Within SevenNet-l3i5 (machine-learned potential), BeZnO2 (space group P3m1) is found to have a heat of formation of -1.94 eV atom⁻¹.
B1 hafnium(IV) carbide(110) (t_film = 9.7 Å) was studied in LDA (VWN), where its near-Fermi-level density of states (DOS, window half-width ≈ 0.2 eV) equals 0.321 states/eV per atom.
triclinic Pt5Au3Ag2 (space group P1, no. 1) was studied in DFT-PBE (remark: doubtful: it includes the strain energy of another functional's geometry), where its Au4Ag–Pt4Ag mixing energy (C2/m endmembers as reference) equals 36.03 meV per atom.
Within PBE+D3(BJ), a neutral Li interstitial in W3MoS8 (space group Pmm2) (24-atom cell, from the pure elements) is found to have an energy of formation of -0.51 eV.
Within HSE06@PBE, rhombohedral InAlPAs(11-20) (space group R3m, no. 160) (t_film = 8.1 Å) is found to have an ionisation energy of 5.67 eV.
Within PBEsol+D3, trigonal tellurium(0001) (space group P3_121, no. 152) (t_film = 11.9 Å) is found to have a calculated band gap of 0.18 eV. Experimentally, bulk Te (P3121) has a band gap of 0.33 eV (298 K).
Within HSE06@PBE, monoclinic MgH4ZnO4 (space group P2/m, no. 10) is found to have a calculated min. direct gap of 5.195 eV.
Within r2SCAN+rVV10, TiSnS4 (space group C2/m) is found to have a near-Fermi-level density of states (DOS, window half-width ≈ 0.4 eV) of 0.138 states/eV per atom.
rock-salt potassium fluoride was studied in DFT-PBEsol (remark: doubtful), where its directional harmonic mean hole mass ⟨1/mh*⟩⁻¹ equals 2.660 m_0.
Within DFT-PBEsol, AlVC2 (space group P63mc) is found to have a volume of 11.6 Å^3/atom.
Within DFT-PBE, rhombohedral ordered Cd0.2Zn0.8Se(11-20) (space group R3m, no. 160) (t_film = 4.0 Å) is found to have an ionisation energy of 5.70 eV.
Within PET-OMAD-S (machine-learned potential), orthorhombic PtPdSi2 (space group Pmn2_1, no. 31) (remark: without LO-TO splitting) is found to have a highest optical phonon frequency at Γ of 396 1/cm.
Within PBE+D3(BJ), a sheet of Sb4S3Se3 (space group P2/m) (1 layer) is found to have an electron affinity (EA) of 4.94 eV.
ScGeSbTe4 (space group R3m) was studied in LDA (VWN), where its calculated band gap equals 0.00 eV.
orthorhombic In2GaSb3(010) (space group Imm2, no. 44) (t_film = 20.3 Å) was studied in DFT-r2SCAN, where its surface energy per unit area equals 0.48 J m-2.
Within DFT-PBEsol, cubic ordered AlSb0.75As0.25 (space group P-43m, no. 215) is found to have a calculated max. energy gap near EF of 0.732 eV and a calculated E_gap (HOMO-LUMO) of 0.732 eV.